Simulation summary

SrMnPdAs2 (strontium manganese palladium arsenide) [I-4m2, No. 119] was studied in DFT (r2SCAN), where its field gradient Vzz (Sr) equals -0.66 ×10²¹ V/m², its field gradient's asymmetry (Sr) equals 0.00, its quadrupole coupling size (Sr) equals 4.84 MHz, its highest NQR line (Sr) equals 0.806 MHz, its field gradient Vzz (Mn) equals -1.74 ×10²¹ V/m² and its field gradient's asymmetry (Mn) equals 0.97.
Na2ZnBr4 (sodium zinc bromide) [Pnma, No. 62] was studied in r2SCAN+rVV10, where its field gradient Vzz (Zn) equals -1.22 ×10²¹ V/m², its field gradient's asymmetry (Zn) equals 0.18, its quadrupole coupling size (Zn) equals 3.58 MHz and its highest NQR line (Zn) equals 1.07 MHz.
Within DFT (r2SCAN), CaRh2In5 [Immm] is found to have a field gradient Vzz (Ca) of 2.35 ×10²¹ V/m², a field gradient's asymmetry (Ca) of 0.17, a quadrupole coupling size (Ca) of 2.32 MHz, a highest NQR line (Ca) of 0.496 MHz, a field gradient Vzz (Rh) of -3.84 ×10²¹ V/m² and a field gradient's asymmetry (Rh) of 0.90.
RbEr2Cu3S5 (rubidium erbium copper sulfide) [Cmcm, No. 63] was studied in DFT (r2SCAN), where its field gradient Vzz (Rb) equals 4.32 ×10²¹ V/m², its field gradient's asymmetry (Rb) equals 0.51, its quadrupole coupling size (Rb) equals 13.9 MHz and its highest NQR line (Rb) equals 7.27 MHz.
C15 Mo2Hf was studied in DFT (r2SCAN), where its field gradient Vzz (Hf) equals 0.00 ×10²¹ V/m², its field gradient Vzz (Mo) equals 1.05 ×10²¹ V/m², its field gradient's asymmetry (Mo) equals 0.00, its quadrupole coupling size (Mo) equals 0.556 MHz and its highest NQR line (Mo) equals 0.167 MHz.
C4H5O4NS [P-1, No. 2] was studied in r2SCAN+rVV10, where its field gradient Vzz (N) equals -8.71 ×10²¹ V/m², its field gradient's asymmetry (N) equals 0.56, its quadrupole coupling size (N) equals 4.30 MHz, its highest NQR line (N) equals 3.83 MHz, its field gradient Vzz (S) equals 6.83 ×10²¹ V/m² and its field gradient's asymmetry (S) equals 1.
Within r2SCAN+U, Cu2Ba2SbO6 [C2/m, No. 12] is found to have a field gradient Vzz (Ba) of -2.74 ×10²¹ V/m², a field gradient's asymmetry (Ba) of 0.51, a quadrupole coupling size (Ba) of 15.6 MHz, a highest NQR line (Ba) of 8.15 MHz, a field gradient Vzz (Cu) of 7.03 ×10²¹ V/m² and a field gradient's asymmetry (Cu) of 0.32.
Within DFT (r2SCAN), CaY2Ni4Al2 intermetallic [C2/m, No. 12] is found to have a field gradient Vzz (Ca) of -3.49 ×10²¹ V/m², a field gradient's asymmetry (Ca) of 0.07, a quadrupole coupling size (Ca) of 3.45 MHz, a highest NQR line (Ca) of 0.738 MHz, a field gradient Vzz (Y) of -6.22 ×10²¹ V/m² and a field gradient's asymmetry (Y) of 0.73.
Within r2SCAN+rVV10, Ba8Bi5Te (barium bismuth telluride) [I-4, No. 82] is found to have a field gradient Vzz (Te) of 5.00 ×10²¹ V/m² and a field gradient's asymmetry (Te) of 0.00.
Ba2CrO5 [C2/m] was studied in DFT (r2SCAN), where its field gradient Vzz (Cr) equals -0.90 ×10²¹ V/m², its field gradient's asymmetry (Cr) equals 0.35, its quadrupole coupling size (Cr) equals 3.25 MHz and its highest NQR line (Cr) equals 1.66 MHz.
VAgSb (vanadium silver antimonide) [P4/nmm, No. 129] was studied in DFT (r2SCAN), where its field gradient Vzz (Sb) equals -17.1 ×10²¹ V/m², its field gradient's asymmetry (Sb) equals 0.00, its quadrupole coupling size (Sb) equals 225 MHz and its highest NQR line (Sb) equals 67.4 MHz.
Within DFT (r2SCAN), AgAuSe (silver gold selenide) [Cmcm, No. 63] is found to have a field gradient Vzz (Ag) of 8.93 ×10²¹ V/m², a field gradient's asymmetry (Ag) of 0.98, a field gradient Vzz (Se) of -14.2 ×10²¹ V/m² and a field gradient's asymmetry (Se) of 0.25.
BaSr2Ge4 [Immm] was studied in DFT (r2SCAN), where its field gradient Vzz (Ba) equals 3.75 ×10²¹ V/m², its field gradient's asymmetry (Ba) equals 0.80, its quadrupole coupling size (Ba) equals 21.4 MHz, its highest NQR line (Ba) equals 11.8 MHz, its field gradient Vzz (Sr) equals 1.61 ×10²¹ V/m² and its field gradient's asymmetry (Sr) equals 0.18.
Sc2CuGa3 intermetallic [Fmmm, No. 69] was studied in DFT (r2SCAN), where its field gradient Vzz (Cu) equals 3.20 ×10²¹ V/m², its field gradient's asymmetry (Cu) equals 0.13, its quadrupole coupling size (Cu) equals 17.0 MHz and its highest NQR line (Cu) equals 8.54 MHz.
Within DFT (r2SCAN), Zr6NbBi2 intermetallic [P-62m, No. 189] is found to have a field gradient Vzz (Nb) of 3.68 ×10²¹ V/m², a field gradient's asymmetry (Nb) of 0.00, a quadrupole coupling size (Nb) of 28.5 MHz, a highest NQR line (Nb) of 4.75 MHz, a field gradient Vzz (Bi) of 3.49 ×10²¹ V/m² and a field gradient's asymmetry (Bi) of 0.00.
Within DFT (r2SCAN), LaMo6S8 [R-3] is found to have a field gradient Vzz (La) of -13.0 ×10²¹ V/m², a field gradient's asymmetry (La) of 0.00, a quadrupole coupling size (La) of 64.6 MHz, a highest NQR line (La) of 13.8 MHz, a field gradient Vzz (Mo) of -3.28 ×10²¹ V/m² and a field gradient's asymmetry (Mo) of 0.70.